crystal  space group  system  method  remark  result
AgCu3Ba2O4  C2/m  -  HSE06  -  volume 17.2 Å³ per atom
Cd2Pb4Se5Te  P-3m1  ε_biax = +1.5% in the (0001) plane  WC  -  volume 27.4 Å³ per atom
Mg5CaSb4  P-3m1  -  r2SCAN  -  elastic constant C13 21.71 GPa; elastic constant C33 80.51 GPa; elastic constant C44 18.83 GPa; Poisson's ratio (Hill average) 0.291; longitudinal speed of sound in a polycrystal 4.333 km/s; transverse speed of sound in a polycrystal 2.352 km/s
ordered HgSe0.4Te0.6  R3m  -  r2SCAN  without LO-TO splitting  top optical phonon 166 cm⁻¹
Pt2Cu5Ni  I4/mmm  -2% biaxial strain in the (100) plane  r2SCAN  -  volume 12.1 Å³ per atom
ZnGeN2  I-42d  -  PBEsol  -  lowest optical phonon at the zone centre (negative if imaginary) 165.6 cm⁻¹; mean electronic relative permittivity 6.138; mean lattice thermal conductivity at 300 K 61.99 W/(m K); lattice thermal conductivity across the c axis at 300 K 59.28 W/(m K); lattice thermal conductivity along the c axis at 300 K 67.42 W/(m K); mean lattice thermal conductivity at 300 K with a single isotope of each element 67.85 W/(m K)
AlCoIrZr  F-43m  -  HISS  -  density of states within about 0.2 eV of the Fermi level 0.194 states/eV per atom; spin polarisation near the Fermi level 100 %; largest spin moment on one atom 1.668 μB
Al3Ga4Ba  P4/mmm  -  HSE06  -  density of states within about 0.2 eV of the Fermi level 0.215 states/eV per atom
AlScBi2O6  R3  ε_biax = +0.75% in the (0001) plane  r2SCAN  -  lowest optical phonon at the zone centre (negative if imaginary) 72.44 cm⁻¹; mean electronic relative permittivity 5.456; long-wavelength refractive index (mean over directions) 2.336; birefringence (extraordinary less ordinary index) -0.067
ω-Ti  -  [0001] axis strained by +1.5%, remaining dimensions unchanged  LDA  -  density of states within about 0.2 eV of the Fermi level 1.054 states/eV per atom; mean Fermi velocity 2.285 10⁵ m/s; energy relative to the unstrained cell 2.780 meV/atom; uniaxial stress, positive in tension 3.797 GPa
Zn3WN4  I-42m  -2% biaxial strain in the (100) plane  LDA  -  volume 11.5 Å³ per atom
Bi3S3O2  I4/mmm  +1.5% [100] uniaxial strain  PET-OMAD-S+D3(BJ) (machine-learned potential)  without LO-TO splitting  top optical phonon 526 cm⁻¹
ordered Sn0.125Ge0.625Si0.25  R3m  -  HSE06  -  calculated smallest direct gap 0.565 eV
KGeP  R3m  -  LDA  -  calculated smallest direct gap 1.050 eV
CdPt3  Pm-3m  -  LDA  -  volume 15.5 Å³ per atom
thortveitite-type Sc2Si2O7  -  ε_biax = -1.2% in the (001) plane  rigid-ion Morse (force field)  -  energy relative to the unstrained cell 2.563 meV/atom; mean in-plane stress, positive in tension -2.982 GPa